* 4H-SiC in #186, nearest-neighbor Mg_Si–Mg_Si pair, 4H polytype, charge 0, spin 2, on the hexagonal site of Si and the quasi-cubic site of Si, about C1 symmetry, nucleus: C with 2 Si at 1.81 to 1.82 Å and 2 Mg at 2.06 to 2.09 Å, with the most spin: PBEsol on HSE06 geometries (remark: a state with opposed spins is lower; the ground state is unsure) isotropic ¹³C hyperfine coupling constant 9.10 MHz, ¹³C anisotropic hyperfine parameter b (A∥ = a + 2b) 8.77 MHz, spin density integrated over the atom's Voronoi cell 0.578 electrons
* diamond (C), Se_C center, charge +1, spin 1/2, about Cs symmetry, nucleus: C with 3 C at 1.50 to 1.53 Å and 1 Se at 1.79 Å, 1.79 Å from the atom with the most spin: PBEsol on HSE06 geometries isotropic ¹³C hyperfine coupling constant 56.5 MHz, ¹³C anisotropic hyperfine parameter b (A∥ = a + 2b) 11.2 MHz, spin density integrated over the atom's Voronoi cell 0.097 electrons